Simulation summary

PbSbO2Cl (space group Cmcm) | DFT-HSE06 | theoretical electronic band gap 2.84 eV
Pb4Sb2O (space group I4mm) | DFT-HSE06 | theoretical electronic band gap 0.00 eV
BaMnFeP2 (space group I-4m2), (100) surface, 5.7 Å film | PBEsol+DMFT | theoretical electronic band gap 0.00 eV
FeRhS4 (iron rhodium sulfide) (space group P21/c), (010) surface plane, 11.0 Å film | DFT-r2SCAN | theoretical electronic band gap 0.23 eV
MgMnSi (magnesium manganese silicide) (space group P4/nmm), (100) surface plane, 3.8 Å film | PBEsol+DMFT | theoretical electronic band gap 0.00 eV
intermetallic RhPd4Ni4, (100)-oriented slab, about 8 Å thick (on the ordered crystal's own axes), with Pt for the outermost Ni | DFT-HSE06 | theoretical electronic band gap 0.00 eV
BaFe2H6 (barium iron hydride) (space group P6/mmm), (10-11) surface plane, 9.2 Å film | DFT-HSE06 | theoretical electronic band gap 0.00 eV
CuAuBi2Te6 (copper gold bismuth telluride) (space group Cm) | DFT-HSE06 | theoretical electronic band gap 0.63 eV
wurtzite zinc oxide (space group P63mc) | DFT-HSE06 | theoretical electronic band gap 2.51 eV; vs measured: band gap 3.37 eV (wurtzite, bulk)
SrBiSe2F (space group P4/nmm), sheet, 1 layer | r²SCAN+D3(BJ) | theoretical electronic band gap 0.94 eV
AlSbO4 (aluminum antimonate) (space group C2/m) | DD-PBE0 | theoretical electronic band gap 5.26 eV
Ca2RuH6 (space group Fm-3m), (111) surface, 8.2 Å film | GW (G0W0@r²SCAN) | theoretical electronic band gap 4.19 eV
Au3SnBiSb (gold tin bismuth antimonide) (space group Cmcm) | DFT-HSE06 | theoretical electronic band gap 0.00 eV
NaAg2Cl3 (sodium silver chloride) (space group I4/mmm), (100) surface plane, 7.8 Å film | r²SCAN+rVV10 | theoretical electronic band gap 2.18 eV
intermetallic Pd4Pt4In (space group I4/mmm) | DFT-r2SCAN | theoretical electronic band gap 0.00 eV
AgAu2Ge (silver gold germanide) (space group Cmcm) | DFT-r2SCAN | theoretical electronic band gap 0.00 eV